Calculated properties

* Pbcn-phase HfO₂:W (W on 6.25% of cation sites) with compensating cation vacancies on 3.12% of cation sites, stress-free, one quasi-random Hf29W2O64 cell: r2SCAN+rVV10 effective CN of W 5.4, mean bond length at W sites 1.896 Å, effective CN of Hf 5.8, mean bond length at Hf sites 2.082 Å, effective CN of O 2.8, mean bond length at O sites 2.062 Å